Computed values

At the r²SCAN+SOC level, the Au2SnBi(100) surface (Pmmn, no. 59) (t_film = 11.0 Å) (remark: doubtful: it includes the strain energy of another functional's geometry) shows a surface energy per unit area of 0.60 J/m².

According to PBEsol+D3(BJ), the (0001) surface of Cu3In (P63/mmc) (10.7 Å film) (remark: doubtful: it includes the strain energy of another functional's geometry) has a surface energy per unit area of 2.04 J/m².

At the HSE06 level, the Rh2Co3Ni(11-20) surface (P3m1, no. 156) (t_film = 3.9 Å) (remark: doubtful: it includes the strain energy of another functional's geometry) shows a surface energy per unit area of 1.90 J/m².

According to PET-OMat-S+D3(BJ) (machine-learned potential), the fergusonite lutetium niobate(010) surface (C2/c, no. 15) (t_film = 16.2 Å) has a surface energy per unit area of 1.46 J/m².

According to PET-MAD-S 1.6 (machine-learned potential), the BaAuZnIn(11-20) surface (R3m, no. 160) (t_film = 9.1 Å) has a surface energy per unit area of 0.71 J/m².

According to r²SCAN+rVV10+SOC, the TlInTiF6(010) surface (Cm, no. 8) (t_film = 9.1 Å) (remark: doubtful: it includes the strain energy of another functional's geometry) has a surface energy per unit area of 0.23 J/m².

According to LDA, the (100) surface of BaCuSeF (P4/nmm) (8.3 Å film) (remark: doubtful: it includes the strain energy of another functional's geometry) has a surface energy per unit area of 0.51 J/m².

At the LDA level, the Y3Si(010) surface (Pnma, no. 62) (t_film = 4.5 Å) (remark: doubtful: it includes the strain energy of another functional's geometry) shows a surface energy per unit area of 1.36 J/m².

According to r²SCAN+SOC, the (11-20) surface of SrCaNF (R3m) (5.4 Å film) has a surface energy per unit area of 1.20 J/m².

According to PBEsol, the (11-20) surface of CoAl (P3m1) (5.3 Å film) has a surface energy per unit area of 1.88 J/m².

According to PBEsol, the Rh2Ga5(001) surface (C2/c, no. 15) (t_film = 3.6 Å) has a surface energy per unit area of 1.34 J/m².

At the PBEsol level, the Au3Cu2(001) surface (C2/m, no. 12) (t_film = 13.4 Å) shows a surface energy per unit area of 1.35 J/m². In the lab, Cu0.4Au0.6 (alloy) shows a mean surface energy of 0.91 J/m² (1123 K).

According to r²SCAN, the stannite Cu2HgSiTe4(100) surface (t_film = 6.1 Å) (remark: doubtful: it includes the strain energy of another functional's geometry) has a surface energy per unit area of 0.47 J/m².

According to r²SCAN, the Ti5CrN6(010) surface (C2/m, no. 12) (t_film = 4.4 Å) (remark: not the ground state; doubtful) has a surface energy per unit area of 3.13 J/m².

According to SevenNet-0 (machine-learned potential), the (100) surface of Zr3GeO (Cmcm) (7.0 Å film) has a surface energy per unit area of 1.44 J/m².

At the r²SCAN level, the ScAl5N6(10-10) surface (P31m, no. 157) (t_film = 14.3 Å) shows a surface energy per unit area of 2.37 J/m².

At the BLYP level, the (110) surface of Zr4Ta2C5 (C2/m) (9.3 Å film) (remark: doubtful: it includes the strain energy of another functional's geometry) shows a surface energy per unit area of 2.11 J/m².

According to N12, the BiSF(11-20) surface (P63mc, no. 186) (t_film = 8.1 Å) (remark: doubtful: it includes the strain energy of another functional's geometry) has a surface energy per unit area of 0.35 J/m².

According to PBEsol, the CsYHgSe3(110) surface (Cmcm, no. 63) (t_film = 8.1 Å) has a surface energy per unit area of 0.35 J/m².

According to PET-OMat-S (machine-learned potential), the (11-20) surface of La2PTe (R3m) (17.0 Å film) has a surface energy per unit area of 0.84 J/m².

According to PBEsol+D3(BJ), the B3PAsSb(010) surface (Cm, no. 8) (t_film = 3.4 Å) (remark: doubtful: it includes the strain energy of another functional's geometry) has a surface energy per unit area of 1.56 J/m².

According to r²SCAN, the Ag2GaBO4(100) surface (I-4, no. 82) (t_film = 12.1 Å) has a surface energy per unit area of 1.29 J/m².

According to PET-OMat-S (machine-learned potential), the Zr3CoGe2(100) surface (Pnma, no. 62) (t_film = 10.6 Å) has a surface energy per unit area of 1.50 J/m².

At the PBEsol level, the ZrMoGe(001) surface (Pnma, no. 62) (t_film = 12.4 Å) shows a surface energy per unit area of 2.37 J/m².